Computed values

At the PW91 level, tetragonal Ni2 Si1 Ta1 [P4mm, tetragonal] shows a volume of 13 Å³/atom.